Crystal  Case  Method  Remark  Result
low-density a-InGaZnO4 model with ρ = 4.75 g·cm⁻³  O atom (neighbours Zn at 1.94 Å (which has 4 O), Zn at 2.13 Å (4 O), In at 2.17 Å (4 O), In at 2.17 Å (5 O); 5.19 Å from the defect) at an O vacancy (charge +1; the missing O was bonded to 1 In, 1 Ga and 2 Zn; nearest metals Ga at 2.0 Å, In at 2.1 Å, Zn at 2.7 Å, Zn at 2.8 Å and In at 3.3 Å)  r²SCAN  a learned potential made the glass; this form is never the stable one in HSE06  net s spin on the atom (in its PAW sphere) 0.008 electrons; net p spin on the atom (in its PAW sphere) 0.052 electrons
adsorbed Mn2 cluster on an α-cristobalite SiO2(101) slab with areal densities of 2.4 nm⁻² for OSi(CH3)3 and 2.4 nm⁻² for OH  unreacted with the surface  r²SCAN+rVV10  this method missed its lab check; may include a change of the surface itself; an atom lies within the surface; rests on an intact structure that is metastable against reacting with the surface  energy of the heaped or upright form less the flat-lying form -0.12 eV